Q: What does PBE0-D3(BJ)/SMD//B3LYP-D4 give for the cleavage of the Si–H bond in Si(SiH3)(OH)2-H (Si cluster model) by aqueous HF2⁻ (3 further explicit waters, etchant at 1 mol/L, associative path) (remark: this method missed its lab check)?
A: The ΔG‡(25 °C, largest rise from reactants or any earlier minimum) is 50.0 kJ mol⁻¹ and the per-bond log10 TST rate (rate in s⁻¹) for 1 M etchant at T = 25 °C is 4.0.